First-principles data

Within r2SCAN, Ti substituting for Ni at the coincidence interface of NiAl(110) with Ru(0001) (one solute atom per 0.93 nm², matched at 8:15 surface cells, rotated by 30°, Ru strained by -0.2% and -2.2%) (remark: not checked against measurements; an idealized interface, with no sites tried inside the Ru) is found to have a segregation energy from a substitutional site in bulk NiAl (negative if bound) (most stable site) of -1.96 eV.

Within r2SCAN, substitutional Ru on the Ni sublattice at the NiAl(110)/N-terminated wurtzite AlN(000-1) coincidence interface (on the most loosely packed Ni site, 0.93 nm²/solute, 8:11 matched surface cells, rotated 12.4°, AlN strained by 3.7%/-2.7%) (remark: not checked against measurements; an idealized interface, with no sites tried inside the AlN) is found to have a segregation energy from a substitutional site in bulk NiAl (negative if bound) of 0.78 eV.

Within r2SCAN, Al-site Ta at the coincidence interface of NiAl(110) on O-terminated α-quartz SiO2(0001) (on the most loosely packed Al site, 1.74 nm²/solute, 15:8 matched surface cells, rotated 30°, SiO2 strained by 2.9%/0.8%) (remark: not checked against measurements; an idealized interface, with no sites tried inside the SiO2; the partner has distorted) is found to have a segregation energy from a substitutional site in bulk NiAl (negative if bound) of -0.30 eV.

Within r2SCAN, P substituting for Al at the Σ5 (210)[001] symmetric tilt grain boundary in NiAl with the CsCl structure (Al substitutional site, 2.1 Å off the boundary plane, 1 solute/0.73 nm²) (remark: not checked against measurements) is found to have a segregation energy from a substitutional site in bulk NiAl (negative if bound) of -0.61 eV.